DFT results

A15 Nb3Si (Pm-3n), at T = 600 K | r2SCAN | 50% quantile of the κL-weighted phonon frequency distribution: 72 1/cm | 90% quantile of the κL-weighted phonon frequency distribution: 184 1/cm
Cu2MgSiSe2S2 (C2) | r2SCAN + spin-orbit coupling | Seebeck coefficient along the most conductive principal axis at 900 K without doping: -640 uV/K | Seebeck coeff. (intrinsic, 2nd most conductive direction, 900 K): -642 uV/K | thermoelectric power of the undoped crystal along its least conducting principal axis at 900 K: -732 uV/K
Y(SeO4)F (C2/m), p-type transport | HSE06 + spin-orbit coupling (remark: The holes are so heavy that they may hop rather than move in bands, which the calculation assumes) | thermoelectric power (TEP) at 900 K with doping of 1e+18 per cubic centimetre: 864 uV/K | thermoelectric power (TEP) at 900 K with doping of 1e+19 per cubic centimetre: 666 uV/K | thermoelectric power (TEP) at 900 K with doping of 1e+20 per cubic centimetre: 468 uV/K | thermoelectric power (TEP) at 900 K with doping of 1e+21 per cubic centimetre: 269 uV/K
Be2Ge2AsP3 (C2), p-type transport | r2SCAN + spin-orbit coupling (remark: The undoped crystal's own electrons and holes change the coefficient by 10 μV/K or more up to 10¹⁸ per cm³ at 900 K, and the second set's often at heavier doping and lower temperature too. Those values hang on the gap, and on giving electrons and holes the same relaxation time. r2SCAN usually makes a gap too narrow. HSE06 gives these bands a gap of 1.44 eV) | thermoelectric power (TEP) at room temperature with doping of 1e+18 per cubic centimetre: 436 uV/K | thermoelectric power (TEP) at room temperature with doping of 1e+19 per cubic centimetre: 255 uV/K | thermoelectric power (TEP) at room temperature with doping of 1e+20 per cubic centimetre: 120 uV/K | thermoelectric power (TEP) at room temperature with doping of 1e+21 per cubic centimetre: 39 uV/K
Sr2ZnGe2O7 (P-42_1m), p-type transport | HSE06 + spin-orbit coupling (remark: The holes are so heavy that they may hop rather than move in bands, which the calculation assumes) | thermoelectric power (TEP) at room temperature with doping of 1e+18 per cubic centimetre: 747 uV/K | thermoelectric power (TEP) at room temperature with doping of 1e+19 per cubic centimetre: 548 uV/K | thermoelectric power (TEP) at room temperature with doping of 1e+20 per cubic centimetre: 351 uV/K | thermoelectric power (TEP) at room temperature with doping of 1e+21 per cubic centimetre: 164 uV/K
Ca2MgPtO6 (P2_1/c) | r2SCAN | DOS-weighted average phonon frequency ωav: 339 1/cm | Debye temperature from the first moment of the phonon density of states: 651 K | width of the widest forbidden frequency range between phonon bands: 56 1/cm | zero-point vibrational energy: 63.1 meV/atom | mass-specific isochoric heat capacity at 298 K: 0.495 J g⁻¹ K⁻¹
Zn2InTaN4 (Pmn2_1), at T = 300 K | r2SCAN | a-axis lattice thermal conductivity: 36 W/(m K) | lattice thermal conductivity along [010]: 28 W/(m K) | κL,c: 33 W/(m K)
MgIn2SnAs4 (I-42m), electrons | r2SCAN + spin-orbit coupling (remark: The undoped crystal's own electrons and holes change the coefficient by 10 μV/K or more up to 10¹⁸ per cm³ at 900 K, and the second set's often at heavier doping and lower temperature too. Those values hang on the gap, and on giving electrons and holes the same relaxation time. r2SCAN usually makes a gap too narrow. HSE06 gives these bands a gap of 0.85 eV) | thermoelectric power (TEP) at 900 K with doping of 1e+18 per cubic centimetre: -261 uV/K | thermoelectric power (TEP) at 900 K with doping of 1e+19 per cubic centimetre: -132 uV/K